Within HSE06, V_O defect in the interface region of Al2O3 on GaN(0001) (1.1 Å into the amorphous Al2O3 from interface 2, the N face, (000-1), of GaN against Al2O3, at a site bonded to 3 Al) (remark: one site in one model; one charge is only metastable; the glass itself may hold the carrier; the defect moves or rebonds away from this site; this method missed its lab check) is found to have a position of the vertical -1 → 0 level above the top of the valence band of GaN of 3.10 eV, a reorganization energy in the final charge state, q = -1 → 0 of 0.67 eV and a total mass-weighted displacement, 0/-1 of 2.6 amu^½ Å.

Within HSE06, an N vacancy near the interface of pseudomorphic Al0.25Ga0.75N on GaN(0001) (0.9 Å into the GaN from interface 2, the N face, (000-1), of GaN against Al0.25Ga0.75N, at a site bonded to 1 Al + 3 Ga) (remark: one site in one model; this method missed its lab check) is found to have a position of the vertical 0 → +1 level above the top of the valence band of GaN of 2.38 eV, a reorganization energy in the final charge state, q = 0 → +1 of 0.80 eV and a total mass-weighted displacement, +1/0 of 2.9 amu^½ Å.

Within HSE06, an O vacancy in the near-interface region of SiO2 on polar-face GaN (0.7 Å into the amorphous SiO2 from interface 1, the Ga face, (0001), of GaN against SiO2, at a site bonded to 2 Ga + 1 Si) (remark: one site in one model; a metastable level; this method missed its lab check) is found to have a position of the vertical +2 → +1 level above the top of the valence band of GaN of 3.24 eV, a reorganization energy in the final charge state, q = +2 → +1 of 1.21 eV, a position of the vertical +1 → +2 level above the top of the valence band of GaN of 0.02 eV, a reorganization energy in the final charge state, q = +1 → +2 of 2.00 eV and a total mass-weighted displacement, +2/+1 of 6.5 amu^½ Å.